crystal; system; method; remark; mean nearest-neighbor distance of Sn [Å]; displacement of Sn from the lattice site [Å]; mean nearest-neighbor distance of the replaced atom in the undoped host [Å]
F-43m GaSb host with tin incorporated at 3.12% of the antimony lattice positions (5.5×10²⁰ cm⁻³); periodic array of neutral dopants, at the undoped r2SCAN+rVV10 lattice, site symmetry -43m; DFT (r2SCAN); not checked against measurements; 2.596; 0.00; 2.643